Formula; Space group; Method; Result
C16H28N2O10PtS4; No. 2; r2SCAN+rVV10; "main component Vzz of the EFG tensor at N -2.42 ×10²¹ V/m²; asymmetry parameter of the electric field gradient at N 0.98; size of the N NMR quadrupolar coupling CQ 1.20 MHz; highest NQR transition frequency for N 1.19 MHz"
FeTi4Zn3; No. 123; r²SCAN; "plasma energy ħω_p 2.75 eV; rms Fermi velocity ⟨v_F²⟩^(1/2) 3.65 ×10⁵ m/s; ρλ 25.1 ×10⁻¹⁶ Ω m²; minimum plasma energy ħω_p 0.69 eV; maximum plasma energy ħω_p 3.34 eV; figure of merit ρλ along the optimal transport axis 17.2 ×10⁻¹⁶ Ω m²"
B2DyRu; No. 62; r²SCAN; "main component Vzz of the EFG tensor at Ru 6.45 ×10²¹ V/m²; asymmetry parameter of the electric field gradient at Ru 0.78; size of the Ru NMR quadrupolar coupling CQ 71.7 MHz; highest NQR transition frequency for Ru 19.6 MHz; main component Vzz of the EFG tensor at B 0.28 ×10²¹ V/m²; asymmetry parameter of the electric field gradient at B 0.86"
β-Cl3Ti; No. 193; r2SCAN+U+rVV10; "magnetic ordering temperature in the mean-field approximation 818 K; θCW -919 K; bandwidth of the spin-wave dispersion 396 meV; maximum spin-wave velocity 180 km/s"